Calculated properties

1. cubic ordered Ga0.25Al0.75P (No. 215), Ni at the Al position (NiAl), alloy with ordered site occupancies: r²SCAN distance from the Ni atom to its nearest neighbour, P (charge 0) 2.27 Å, displacement of the Ni atom from the lattice site (charge 0) 0.01 Å, distance from the Ni atom to its nearest neighbour, P (charge -1) 2.26 Å, displacement of the Ni atom from the lattice site (charge -1) 0.13 Å, distance from the Ni atom to its nearest neighbour, P (charge -2) 2.24 Å, displacement of the Ni atom from the lattice site (charge -2) 0.01 Å